## BiGaS3 in P-3m1, (0001) surface
band alignment in G0W0 (on r2SCAN's bands) results
remark: about 1.1 eV more on a face of like energy
ionisation energy by G0W0 at the most stable face: 5.81 eV
electron affinity by G0W0: 4.61 eV

## NiAl6TiO12 in R-3, rhombohedral
r2SCANh results
density: 4.33 g/cm³
energy above competing phases: 41 meV/atom

## SnGe3O6 in R3, rhombohedral
r²SCAN results
density: 4.93 g/cm³
energy above competing phases: 38 meV/atom
cohesive energy: 4.81 eV/atom

## Zr19Te20(102) surface in Pm, monoclinic
r²SCAN results
surface energy: 1.01 J/m2

## gadolinium molybdate (Gd2Mo3O12) in Ia-3d, cubic
r²SCAN results
shear modulus: 15 GPa
Young's modulus: 39 GPa

## TiTa4N5(11-25) surface in P-62m, hexagonal
r²SCAN results
surface energy: 2.93 J/m2

## CaGe4O9 in P321, trigonal
HSE06 results
theoretical band gap: 5.12 eV

## Cd(ClO4)2 in Pa-3, cubic
HSE06 results
theoretical least direct gap: 5.28 eV
density: 3.31 g/cm³
energy above competing phases: 232 meV/atom

## Zr3Pd3CdAs2 in Imm2, orthorhombic
HSE06 results
theoretical least direct gap: 0.26 eV
theoretical band gap with spin-orbit coupling: 0.27 eV

## PbCu4Au3O12 in Im-3, cubic
r2SCAN+U results
largest atomic moment: 0.82 μB
magnetisation: 0.00 T
size of the spin polarisation at Fermi level: 0.00 %

## SnIrBr5 in C2/m, monoclinic
r²SCAN results
net moment: 0.00 μB/atom

## KVO2 in C2/m, monoclinic
r2SCAN+U results
energy of formation: -2.22 eV/atom

## CuZn2GaTe4 in I-42m, tetragonal
r²SCAN results
net moment: 0.00 μB/atom

## Cr8PaTiSn7As7O48 in C2
r2SCAN+U, from the elastic constants results
longitudinal sound speed of a polycrystal: 7.75 km/s
shear sound speed of a polycrystal: 4.30 km/s
Debye temperature from the elastic constants: 637 K

## Zn2OH(OH) in Cmc21, orthorhombic
r²SCAN results
density: 4.29 g/cm³
energy above competing phases: 67 meV/atom
cohesive energy: 3.24 eV/atom

## Ta5Au4C3 in P3m1, trigonal
r²SCAN results
shear modulus: 84 GPa
Young's modulus: 222 GPa